rev-vdW-DF2 gives the Ta_Nb defect 0.7 Å beneath the Si-terminated (10$\bar{1}$2) surface of NbSi$_{2}$ a shortest Ta–Nb distance of 3.20 angstrom.